{"compound": "As₂SO₆", "space_group": "P2₁2₁2, No. 18", "method": "at 0 K, r²SCAN+rVV10", "largest linear electro-optic coefficient at constant strain [pm/V]": 4.03, "max. n³r^S [pm/V]": 23.5, "clamped n³r/ε in the optimal direction (ε parallel to the applied field) [pm/V]": 2.89}
{"compound": "CuMg₂InS₄", "space_group": "Pmn2₁, No. 31", "method": "at 0 K, r²SCAN", "largest linear electro-optic coefficient at constant strain [pm/V]": 0.59, "clamped Pockels figure of merit n³r maximised over direction [pm/V]": 7.6, "highest ratio of constant-strain n³r to relative permittivity along the field [pm/V]": 0.95}
{"compound": "zinc-blende MgSe", "space_group": "F-43m", "method": "at 0 K, r²SCAN", "largest linear electro-optic coefficient at constant strain [pm/V]": 0.15, "highest ratio of constant-strain n³r to relative permittivity along the field [pm/V]": 0.20, "clamped Pockels figure of merit n³r maximised over direction [pm/V]": 1.4}
{"compound": "Nb₂Te₄O₁₃", "space_group": "Pc, No. 7", "method": "at 0 K, r²SCAN", "largest linear electro-optic coefficient at constant strain [pm/V]": 19.14, "highest ratio of constant-strain n³r to relative permittivity along the field [pm/V]": 12.20, "clamped Pockels figure of merit n³r maximised over direction [pm/V]": 197.8}